Calculated properties

* HfPtGe in Pnma: r²SCAN single-crystal elastic constant C11 273 GPa, single-crystal elastic constant C12 142 GPa, single-crystal elastic constant C13 129 GPa, single-crystal elastic constant C22 280 GPa, single-crystal elastic constant C23 143 GPa, single-crystal elastic constant C33 341 GPa
* FrNiPS4 in I4/mcm: r²SCAN+rVV10 shifted to the HSE06 gap photon energy at which the direct absorption coefficient reaches 1 μm⁻¹ 3.35 eV, calculated onset–gap separation (E_onset − E_gap) 0.35 eV, photon energy at which the direct absorption coefficient reaches 10 μm⁻¹ 3.49 eV, direct absorption coefficient at 589 nm 0.00 per μm, ideal solar cell efficiency η (thickness L = 0.5 μm, direct absorption) 1.9 %
* AgGeTe2 in Pmn21: r²SCAN+rVV10 interband contribution to ε_2 at 0.5 eV 32, interband contribution to ε_2 at 0.75 eV 18, interband contribution to ε_2 at 1 eV 12, interband contribution to ε_2 at 1.25 eV 5.9, interband contribution to ε_2 at 1.5 eV 3.9, interband contribution to ε_2 at 2 eV 7.5
* C13H9AuCl3N in P-1: r²SCAN+rVV10 electron effective mass for density of states calculations 2.8 m_0, conduction-band effective DOS at 300 K 1.2e+20 per cm³, splitting between the lowest and second-lowest conduction bands 0.03 eV, valence-band hole effective mass 17 m_0, density-of-states mass m_d* for holes 13 m_0, N_V (300 K) 1.2e+21 per cm³
* C18H18Cu3N18Na2O6 in P-1: r²SCAN+rVV10 zz component of the Na electric-field-gradient tensor in its principal axis system -1.25 ×10²¹ V/m², Na quadrupolar asymmetry parameter η_Q 0.54, magnitude of the Na quadrupole coupling constant 3.15 MHz, highest zero-field quadrupole resonance frequency of the Na nuclei 1.65 MHz
* ScCu2Zn4 in I4/mmm: r²SCAN mean atoms-in-molecules (AIM) charge on Sc 1.52 e, mean atoms-in-molecules (AIM) charge on Cu -0.21 e, mean atoms-in-molecules (AIM) charge on Zn -0.27 e
* Pd4AuGa in Cmmm: r²SCAN minimum palladium–gallium bond distance d_min 2.69 Å, minimum palladium–gold bond distance d_min 2.70 Å
* TiCo2Pd in P4/mmm: r²SCAN minimum Co–Co interatomic distance 2.60 Å, minimum titanium–palladium bond distance d_min 2.60 Å
* CaLaMgAg in P4mm: r²SCAN ΔE_f -0.18 eV per atom
* C4H3N5O3 in P21/c: r²SCAN + SOC bandgap (r2SCAN, SOC included) 1.69 eV
* Cu12Au3Zn in P4/mmm: r²SCAN mean atoms-in-molecules (AIM) charge on Cu 0.13 e, mean atoms-in-molecules (AIM) charge on Au -0.59 e, mean atoms-in-molecules (AIM) charge on Zn 0.24 e
* La2AlN3 in C2/c: r²SCAN single-crystal elastic constant C11 201 GPa, single-crystal elastic constant C12 70.9 GPa, single-crystal elastic constant C13 82.1 GPa, single-crystal elastic constant C22 246 GPa, single-crystal elastic constant C23 102 GPa, single-crystal elastic constant C33 282 GPa
* Hf2Mn2Ga in P4/mbm: r²SCAN Fermi-level density of states g(E_F) in the presence of SOC 0.61 per eV per atom
* Mn2RuZnN in P4/mmm: r²SCAN zz component of the N electric-field-gradient tensor in its principal axis system 0.44 ×10²¹ V/m², N quadrupolar asymmetry parameter η_Q 0.00, magnitude of the N quadrupole coupling constant 0.218 MHz, highest zero-field quadrupole resonance frequency of the N nuclei 0.164 MHz
* Cu3SnSeS3 in Cm: r²SCAN bare plasma frequency ω_pl 2.89 eV, rms band velocity at the Fermi level 3.58 ×10⁵ m/s, product of resistivity and mean free path 22.4 ×10⁻¹⁶ Ω m², ω_p,min 2.82 eV, maximum Drude plasma frequency 2.97 eV, ρ × λ (best axis) 21.4 ×10⁻¹⁶ Ω m²
* RhZnIn in P-62m: r²SCAN bare plasma frequency ω_pl 5.36 eV, rms band velocity at the Fermi level 6.71 ×10⁵ m/s, product of resistivity and mean free path 11.9 ×10⁻¹⁶ Ω m², ω_p,min 5.00 eV, maximum Drude plasma frequency 5.54 eV, ρ × λ (best axis) 11.3 ×10⁻¹⁶ Ω m²